{"formula": "gas-phase reaction BBr3 + HF → BFBr2 + HBr", "xc": "transition-state theory on ωB97M-V//PBE0-D3(BJ)", "remark": "not checked against measurements; the barrier from the reactants' complex may be much higher", "lg(k′/s⁻¹) at 200 °C and 100 Pa coreactant partial pressure, pseudo-first-order": -2.8, "lg(k′/s⁻¹) at 300 °C and 100 Pa coreactant partial pressure, pseudo-first-order": -1.7, "lg(k′/s⁻¹) at 400 °C and 100 Pa coreactant partial pressure, pseudo-first-order": -1.0}
{"formula": "gas-phase dissociation C6H5I → C6H4I (SMILES Ic1[c]cccc1) + H", "case": "parent molecule: iodobenzene", "xc": "CCSD(T)//ωB97X-D3(BJ)", "remark": "not checked against measurements", "bond dissociation energy at 0 K [eV]": 4.82}
{"formula": "amorphous In-Ga-Zn-O (In:Ga:Zn = 2:1:2)", "case": "O atom (bonded to 1 In, 1 Ga and 1 Zn; 3.52 Å from the defect) at an O vacancy holding two H (charge +2; as one H on metal and a hydroxyl; the missing O was bonded to 2 In and 2 Zn; nearest metals In at 2.2 Å, In at 2.6 Å, Zn at 2.7 Å, Zn at 3.0 Å and In at 3.8 Å)", "xc": "HSE06 on r2SCAN geometries", "remark": "such values missed their lab check; a learned potential made the glass; the structure isn't a minimum in HSE06", "NQCC C_Q for ¹⁷O [MHz]": 4.35}
{"formula": "NH3 adsorbed on Ru(0001)-(2×2)-O with 0.25 ML O in hcp hollows", "case": "molecularly adsorbed at 0.99 per nm²", "xc": "r2SCAN+rVV10", "distortion energy of the surface on adsorption [eV]": 0.04, "adsorbate strain energy (distortion/interaction analysis) [eV]": 0.01, "interaction energy (E_int) of the distorted fragments, adsorbate and surface [eV]": -1.70, "E_ads,nl (nonlocal dispersion part of the adsorption energy) [eV]": -0.21, "change in zero-point energy upon adsorption [eV]": 0.13, "highest harmonic vibrational frequency of the adsorbate [cm-1]": 3522}
{"formula": "H_i point defect near the interface of a-Al2O3 on a-InGa3Zn2O8", "case": "depth of 1.4 Å in amorphous InGa3Zn2O8 from interface 2, 1 O neighbor(s) in charge state +1, 2 Ga neighbor(s) in charge state -1", "xc": "HISS", "remark": "one site in one model; one charge is only metastable; the same calculation in HSE06 missed its lab check", "trap energy ET − EV for the +1/0 transition, with respect to the a-InGa3Zn2O8 valence band [eV]": 5.94}
{"formula": "Sr-doped monoclinic Hf0.5Zr0.5O2 (P21/c) with Sr on 6.25% of cation sites and charge-compensating vacancies on 3.12% of O sites", "case": "in-plane cell vectors of the polar phase's (111) plane scaled by 0% biaxial strain, own orientation of lowest energy, one special quasi-random Hf15Zr15Sr2O62 cell", "xc": "r2SCAN+rVV10", "remark": "the monoclinic phase is strongly distorted", "volume per cation [Å³]": 35.75, "mean biaxial stress (tension positive) [GPa]": 2.6}
{"formula": "SiO2 on Si(001) (model 2)", "case": "O atom (bonded to 2 Si at 1.66 to 1.69 Å with an angle of 137°; 1.7 Å from the defect's centre; 1.3 Å into the Si from the interface) at a Si dangling bond (backed by two O and one Si) (charge +1; at the interface) in a stack", "xc": "PBEsol ΔSCF on HSE06 geometries", "remark": "atoms' shifts narrowly missed their lab check; one small model of the interface; the defect has rebonded away from its first site; includes this model's interface dipole", "O 1s core-level shift with respect to the mean binding energy in the interior of a-SiO2 without the defect [eV]": -0.97, "O 1s initial-state shift with respect to the average binding energy in the interior of the amorphous SiO2 without the defect [eV]": 0.62, "O 1s final-state shift, referenced to the mean peak position in the interior of the pristine amorphous SiO2 [eV]": -1.59}
{"formula": "(111) surface of germanium with every outermost atom terminated by a single hydrogen atom", "case": "etch step (*Ge)3GeH + H2O(g) + H2O(g) → (*Ge)3Ge(OH) + H2(g) + H2O(g) (H2O replacing H, with a second H2O as the proton's relay), cell area 1.25 nm²", "xc": "r2SCAN+rVV10", "zero-point vibrational energy (ZPVE) correction to the barrier height from the adsorbed state [eV]": -0.11, "change in zero-point energy from the separated reactants to the transition state [eV]": 0.03, "ΔZPE for co-adsorption of both molecules prior to reaction [eV]": 0.14, "ZPE contribution to the overall reaction energy (reactants and products both separated) [eV]": -0.15}
{"formula": "pristine Mo(110)", "case": "Cl atom (in ClSi; bonded to Si; one of 2 alike) of reacted Si2Cl6 (split into 2 × ClSi (on Mo) and 4 × Cl (on Mo)), 0.89 nm⁻² coverage", "xc": "r2SCAN ΔSCF on r2SCAN+rVV10 geometries", "remark": "its lab check passed, but had no case like this; other products may be lower", "Cl 2p3/2 core-electron binding energy (CEBE) from EF on a scale anchored to one measured line [eV]": 199.00}
{"formula": "a free-standing (010) film of 6 cation layers cut from polar orthorhombic (Pca21) HfO2", "case": "polar axis c, with 1 HCl taken up on each face per 26 Å² cell", "xc": "r2SCAN+rVV10", "remark": "not checked against measurements", "tensile surface stress along the 5.04 Å in-plane lattice vector (compression negative) [N/m]": -2.33, "tension-positive surface stress at right angles to the cell's 5.04 Å side [N/m]": -0.71, "abs. shear surface stress (along the 5.04 Å cell axis) [N/m]": 0.85}
{"formula": "diamond cubic silicon", "case": "antimony–vacancy pair (Sb_Si–v_Si), charge 0, spin 1/2, about Cs symmetry, nucleus: Si with 4 Si at 2.36 Å, 3.83 Å from the atom with the most spin", "xc": "PBEsol on HSE06 geometries", "remark": "the ground state is unsure; the isotropic part lacks core polarization", "isotropic hyperfine interaction with the ²⁹Si nucleus [MHz]": -20.9, "²⁹Si dipolar hyperfine coupling T (A∥ = a_iso + 2T) [MHz]": -4.38}
{"formula": "one excess Sn atom in methyl-terminated silicate glass (SiCOH) having 2 methyl groups per 3 Si atoms", "case": "Fermi level in the centre of the gap", "xc": "r2SCAN", "remark": "not checked against measurements; the glass is a bond-switching model; a higher charge may be more stable; no lower charge was tried", "equilibrium charge state [e]": 0.00}
{"formula": "slab model of the orthorhombic Pca21 ZrO2 (011) surface (free-standing, 8 cation layers)", "case": "biaxially strained by -1.5%, positive and negative faces capped with OH⁻ and H⁺ respectively, 1 of each per 37 Å² cell, polar axis [001]", "xc": "r2SCAN+rVV10", "remark": "not checked against measurements", "average cation Bader charge in cation layer 7 (counted from the positive polar surface) [e]": 2.69, "average cation Bader charge in cation layer 8 (counted from the positive polar surface) [e]": 2.62}
{"formula": "bond scission in a free W(CO)3 molecule to form W(CO)2 and CO", "xc": "B2GP-PLYP-D3(BJ)//ωB97X-D3(BJ)", "remark": "not checked against measurements", "bond dissociation energy at 0 K [eV]": 3.03}
{"formula": "interstitial La atom in hydrogenated amorphous silicon containing 10 at.% hydrogen", "case": "q = +1, mean over supercells", "xc": "DD-PBE0 on r2SCAN geometries", "remark": "not checked against measurements; a learned potential made the glass; a saddle is unconfirmed; a lower path may be missing; may be too low, as a lower state was found", "activation barrier for moving 10 Å from the ground-state site [eV]": 2.56}
{"formula": "wurtzite Al0.83Sc0.17N with Gd on 12.5% of the cation sites", "case": "stress-free, one quasi-random Al34Sc8Gd6N48 cell", "xc": "PBEsol", "remark": "the same calculation in r2SCAN+rVV10 missed its lab check", "thickness-extensional coupling factor squared, k_t² [%]": 16.7}